Computed values

tetragonal TaP in No. 109
functional: DFT-r2SCAN
average volume per atom: 15.8 Å³ per atom